Calculated properties

According to r2SCAN+rVV10, atomic O adsorbed on fluorinated bixbyite In2O3(111), with 3.4 bridging F per nm² (0.56 adsorbates per nm²) (remark: a bond of the surface opens) has a total Bader charge summed over the adsorbate atoms, net of nuclear charge of -0.68 e, an adsorption-induced vacuum level shift of 0.12 eV and an absolute Hirshfeld spin moment of the adsorbate of 0.00 μB.
At the r2SCAN+rVV10 level, SiH2Cl2 at the clean hexagonal La2O3(0001) surface (0.83 intact molecules per nm²) (remark: at best metastable, as a reacted form is lower in r2SCAN+rVV10) shows a total Bader charge summed over the adsorbate atoms, net of nuclear charge of 0.02 e and an adsorption-induced vacuum level shift of 1.51 eV.
At the rev-vdW-DF2 level, MeCp adsorbed on Rh(211) shows a q_Bader(ads) of -0.12 e, a work function shift on adsorption at 1 adsorbate per 1.07 nm² of -0.75 eV and a highest harmonic wavenumber of the adsorbate of 3094 cm^-1.
At the rev-vdW-DF2 level, Al(N(CH3)2)3F adsorbed on a (100)-oriented, aluminum-terminated RuAl substrate shows a q_Bader(ads) of -1.24 e, a work function shift on adsorption at 1 adsorbate per 1.61 nm² of -0.21 eV and a highest harmonic wavenumber of the adsorbate of 3043 cm^-1.
According to rev-vdW-DF2, Sc(CH3CH(CH2)CH3)I2 on Al/Sc-terminated Al3Sc(111) has a q_Bader(ads) of -0.42 e, a work function shift on adsorption at 1 adsorbate per 1.16 nm² of -0.17 eV and a highest harmonic wavenumber of the adsorbate of 3013 cm^-1.
At the rev-vdW-DF2 level, the CH2C(CH)CH2/Ru(0001) adsorption system shows a q_Bader(ads) of -0.62 e, a work function shift on adsorption at 1 adsorbate per 1.02 nm² of -0.56 eV and a highest harmonic wavenumber of the adsorbate of 3088 cm^-1.
According to r2SCAN+rVV10, Sn(NMe2)4 adsorbed on bare monoclinic ZrO2(-111) (coverage 0.75 per nm², intact) has a total Bader charge summed over the adsorbate atoms, net of nuclear charge of 0.05 e and an adsorption-induced vacuum level shift of -0.31 eV.
According to r2SCAN+rVV10, AlCl3 on 1 ML H-capped Si(111) (one H atop each top Si) (0.87 intact molecules per nm²) has a total Bader charge summed over the adsorbate atoms, net of nuclear charge of -0.01 e and an adsorption-induced vacuum level shift of 0.78 eV.